Simulation summary

formula, space group, case, method, remark, result
Pb4Sn2Se3Te3, P1, "neutral Cu interstitial, 24-atom cell, from the pure elements", vdW-DF3-opt1, doubtful: it includes the strain energy of another functional's geometry, defect formation energy 1.0 eV
alpha-Y2NCl3, -, "neutral V_Cl (3-fold site), 24 atoms per supercell, pure elements as reference", SCAN+rVV10, doubtful: it includes the strain energy of another functional's geometry, defect formation energy 4.8 eV
In4AgY5, P4/mmm, "(110) facet, film thickness 10.0 Å", HSE06, -, calculated E_g 0.0 eV
PtPd5GeSi2, Amm2, "(010) surface, 11.2 Å film", r²SCAN, -, "near-Fermi-level density of states (DOS, window half-width ≈ 0.2 eV) 0.253 states/eV per atom"
CuAgZn4Al2Se8, Cm, -, PET-OMat-S+D3(BJ) (machine-learned potential), -, enthalpy of formation -0.6 eV atom⁻¹
Ga3In4As7, P1, "neutral V_As (site 2 of 7), calculated in a cell of 28 atoms", r²SCAN, -, mean outward NN displacement Δr around the defect -0.142 Å; maximum host-atom displacement 0.888 Å
Pd5Mg, R32, "Au_Pd (next to 2 Mg and 10 Pd), substitution level 1/20", r²SCAN-L, doubtful: it includes the strain energy of another functional's geometry, substitution energy -0.2 eV
NbTiHfN3, P3m1, -, SevenNet-0 (machine-learned potential), without LO-TO splitting, highest Γ-point phonon frequency 564 cm⁻¹
Hf2V3Fe, R-3m, -, r²SCAN, -, "near-Fermi-level density of states (DOS, window half-width ≈ 0.4 eV) 1.000 states/eV per atom"
Al2Cu4Ni, Cm, "(010) facet, film thickness 7.1 Å", PBEsol, -, "near-Fermi-level density of states (DOS, window half-width ≈ 0.2 eV) 0.376 states/eV per atom"
La3Pt2NiSn3, P-62m, "(10-10) surface, 6.6 Å film", PBEsol, -, specific surface energy 1.2 J/m^2
B7P4AsSb2, Cm, "neutral B vacancy (site 5 of 7), 28-atom cell, from the pure elements", PET-OMat-S+D3(BJ) (machine-learned potential), -, defect formation energy 1.2 eV
MoCr7Ta4, Cmm2, small pair separation, HISS, doubtful: it includes the strain energy of another functional's geometry, pair interaction energy (negative = attractive) -0.024 eV
Sn2Te3, R-3m, "neutral B_i, calculated in a cell of 35 atoms", BEEF-vdW, -, "near-Fermi-level density of states (DOS, window half-width ≈ 0.4 eV) 0.482 states/eV per atom"
Ag2HgGeSOTe2, P1, -, HSE12, -, CBM effective mass 0.11 m₀
Al6IrSi2, P31m, "neutral Ir_Al (4-fold site), calculated in a cell of 27 atoms", HSE06, -, "near-Fermi-level density of states (DOS, window half-width ≈ 0.4 eV) 0.253 states/eV per atom"
Ti3ZrC2S2, P3m1, -, r²SCAN, -, length of lattice vector a 3.264 Å; c-axis lattice parameter 11.47 Å
Ta4Te5S3, Pm, -, r²SCAN+D3(BJ), doubtful: it includes the strain energy of another functional's geometry, enthalpy of formation -0.7 eV atom⁻¹
Sn3Ta2Se10, P-3m1, "neutral Li_i, calculated in a cell of 45 atoms", HSE06+D3(BJ), -, "near-Fermi-level density of states (DOS, window half-width ≈ 0.4 eV) 0.298 states/eV per atom"
Al4InScN6, Cm, -, PBEsol, -, mean separation ⟨d⟩ between scandium and its 4 closest neighbors 2.048 Å; mean separation ⟨d⟩ between indium and its 4 closest neighbors 2.106 Å
TaLi7O6, R3, -, HSE06, -, calculated widest gap in the density of states around E_F 6.086 eV; calculated ε(lowest unoccupied) − ε(highest occupied) 6.086 eV
Be4Si3CN8, C2, -, r²SCAN, -, CBM effective mass 0.38 m₀
AlCaAsO, P6_3mc, "(11-20) facet, film thickness 3.9 Å", HSE06, -, calculated E_g 3.0 eV
Sc2SeS, R3m, "(11-20) surface, 7.3 Å film", HSE06, doubtful: it includes the strain energy of another functional's geometry, specific surface energy 1.1 J/m^2